Compound, Space group, System, Method, Remark, Quadrupole coupling eQVzz/h of ²⁷Al [MHz], Net spin on the atom (in its Voronoi cell) [electrons]
wurtzite AlN, P63mc, "Mo on Al's site, charge 0, spin 1/2, about Cs symmetry, nucleus: Al with 4 N at 1.86 to 1.90 Å, 3.23 Å from the atom with the most spin, mean of 2 alike", r²SCAN on HSE06 geometries, the ground state is unsure, -1.71, 0.000